DFT results

[HSE06 on r2SCAN+rVV10 geometries] Ga,Ta co-doped antipolar orthorhombic Pbca ZrO2 with 6.25% Ga and 6.25% Ta on the cation sites, stress-free, one quasi-random Zr28Ga2Ta2O64 cell (remark: not checked against measurements): shift of the highest occupied level from its position in the polar Pca2_1 phase, using anion alignment = -0.08 eV, ΔEC relative to the polar Pca21 phase (aligned at the anions) = -0.21 eV
[HSE06 on r2SCAN+rVV10 geometries] tetragonal (P42/nmc) HfO2 with Y on 12.5% of the cation sites, Ce on 6.25% of the cation sites and compensating vacancies on 3.12% of the O sites, stress-free, one quasi-random Hf26Y4Ce2O62 cell (remark: not checked against measurements; the polar phase is strongly distorted; the tetragonal cell is distorted, and is tetragonal only on average): shift of the highest occupied level from its position in the polar Pca2_1 phase, using anion alignment = -0.03 eV, ΔEC relative to the polar Pca21 phase (aligned at the anions) = 0.07 eV
[HSE06 on r2SCAN+rVV10 geometries] antipolar orthorhombic (Pbca) Hf0.5Zr0.5O2 with In on 12.5% of the cation sites and Nb on 12.5% of the cation sites, stress-free, one quasi-random Hf12Zr12In4Nb4O64 cell (remark: not checked against measurements): shift of the highest occupied level from its position in the polar Pca2_1 phase, using anion alignment = -0.04 eV, ΔEC relative to the polar Pca21 phase (aligned at the anions) = -0.09 eV
[HSE06 on r2SCAN+rVV10 geometries] Zn-substituted Pbca Hf0.5Zr0.5O2 (antipolar orthorhombic), Zn/(all cations) = 3.12%, compensating O vacancy site fraction = 1.56%, stress-free, one quasi-random Zr16Hf15ZnO63 cell (remark: not checked against measurements): shift of the highest occupied level from its position in the polar Pca2_1 phase, using anion alignment = -0.10 eV, ΔEC relative to the polar Pca21 phase (aligned at the anions) = 0.06 eV
[HSE06 on r2SCAN+rVV10 geometries] Ni-substituted Pbca HfO2 (antipolar orthorhombic), Ni/(all cations) = 3.12%, compensating O vacancy site fraction = 1.56%, stress-free, one quasi-random Hf31NiO63 cell (remark: not checked against measurements): shift of the highest occupied level from its position in the polar Pca2_1 phase, using anion alignment = -0.15 eV, ΔEC relative to the polar Pca21 phase (aligned at the anions) = -0.03 eV
[HSE06 on r2SCAN+rVV10 geometries] In-substituted Pbca ZrO2 (antipolar orthorhombic), In/(all cations) = 6.25%, compensating O vacancy site fraction = 1.56%, stress-free, one quasi-random Zr30In2O63 cell (remark: not checked against measurements): shift of the highest occupied level from its position in the polar Pca2_1 phase, using anion alignment = -0.11 eV, ΔEC relative to the polar Pca21 phase (aligned at the anions) = -0.13 eV
[HSE06 on r2SCAN+rVV10 geometries] antipolar orthorhombic HfO2 (space group Pbca) in which gadolinium and titanium substitute for 6.25% and 3.12% of the cations, respectively, and 1.56% of the oxygen sites are left empty to compensate, stress-free, one quasi-random Hf29Gd2TiO63 cell (remark: not checked against measurements; 4f levels left out): shift of the highest occupied level from its position in the polar Pca2_1 phase, using anion alignment = -0.14 eV, ΔEC relative to the polar Pca21 phase (aligned at the anions) = 0.42 eV
[HSE06 on r2SCAN+rVV10 geometries] Zn-substituted Pbca ZrO2 (antipolar orthorhombic), Zn/(all cations) = 6.25%, compensating O vacancy site fraction = 3.12%, stress-free, one quasi-random Zr30Zn2O62 cell (remark: not checked against measurements): shift of the highest occupied level from its position in the polar Pca2_1 phase, using anion alignment = -0.05 eV, ΔEC relative to the polar Pca21 phase (aligned at the anions) = -0.08 eV